BaPdCuGa [R3m], +3% biaxial strain in the (0001) plane by r²SCAN → (0001) out-of-plane strain -1.359 %
trigonal As2Se3 [P-3m1], ε_biax = +1.6% in the (0001) plane by HSE06+D3 → (0001) out-of-plane strain -1.047 %
hexagonal Al3Ir2NiTi3 [P-62m], ε_biax = +1.5% in the (0001) plane by r²SCAN → (0001) out-of-plane strain -1.260 %
rhombohedral ordered In0.2Ga0.8Sb [R3m], ε_biax = +1.2% in the (0001) plane by r²SCAN → (0001) out-of-plane strain -0.552 %